Calculations on Ca5Mg3C16 in No. 69 with LDA (remark: doubtful: it includes the strain energy of another functional's geometry) yield a MgC2–CaC2 mixing energy (P42/mnm endmembers as reference) of 11.57 meV per atom.